First-principles data

Q: What does DFT-LDA give for intermetallic Hf3NbFe8 in P3m1, #156 (no spin)?
A: The density of states N(E) averaged over approximately EF ± 0.4 eV is 1.504 states/eV per atom.

Q: What does revTPSS give for MoZrSe2Te2 in Pm, #6 (on the lattice of TiMoSe2Te2)?
A: The density of states N(E) averaged over approximately EF ± 0.4 eV is 0.634 states/eV per atom.

Task: estimate the PBEsol+U result for Fe2PS5 in Imma, #74.
Answer: density of states N(E) averaged over approximately EF ± 0.4 eV 0.373 states/eV per atom, spin polarization near the Fermi level -11.53 % and largest atomic spin magnetic moment 3.158 μ_B

Q: What does DFT (PBE) give for MgZn2-type Re2Zr?
A: The density of states N(E) averaged over approximately EF ± 0.4 eV is 0.946 states/eV per atom.

Q: What does DFT (PBE) give for HfTi5N6 (hafnium titanium nitride) in P-6m2, #187 (on the lattice of HfZr5N6)?
A: The density of states N(E) averaged over approximately EF ± 0.4 eV is 0.483 states/eV per atom.

Q: What does DFT-LDA give for Ni3GeSi2 in P21/m (+2% biaxial strain in the (001) plane)?
A: The density of states N(E) averaged over approximately EF ± 0.4 eV is 0.309 states/eV per atom.

Task: estimate the DFT (PBE) result for GaIn2As3 (gallium indium arsenide) in Cmcm, #63 (at 6 GPa).
Answer: density of states N(E) averaged over approximately EF ± 0.4 eV 0.474 states/eV per atom

Q: What does DFT (PBEsol) give for Ti3C2Sn MAX phase in P63/mmc?
A: The density of states N(E) averaged over approximately EF ± 0.4 eV is 0.332 states/eV per atom.